First-principles data

With ωB97M-V//ωB97X-D3(BJ), we obtain for the bimolecular gas-phase abstraction step GeH3 + WOCl4 → GeH3Cl + WOCl3 (remark: this method missed its lab check on transition metals' reaction enthalpies; strong spin-orbit coupling is left out) an enthalpy change from reactants to products at 298 K of -137.9 kJ mol⁻¹, a free enthalpy of reaction Δ_rG at 100 °C and 1 bar of -149.2 kJ mol⁻¹, a free enthalpy of reaction Δ_rG at 200 °C and 1 bar of -151.8 kJ mol⁻¹, a free enthalpy of reaction Δ_rG at 300 °C and 1 bar of -154.2 kJ mol⁻¹ and a free enthalpy of reaction Δ_rG at 400 °C and 1 bar of -156.6 kJ mol⁻¹.